First-principles data

Compound; System; Method; max. bond angle C-Ge-N [°]; Bond angle ∠(N–Ge–N) [°]
gaseous GeMe3(Me-amd)⁺; doublet, cation of: (N,N'-dimethylacetamidinato)trimethylgermane; ωB97X-D3(BJ); 152; 50